According to GGA-PBEsol, orthorhombic SrCo2Ga5 in Immm has a V/N of 16.9 A^3/atom.

At the r²SCAN level, monoclinic Ca2CuGe2(010) surface in C2/m (6.5 Å thick) shows a WF of 3.59 eV.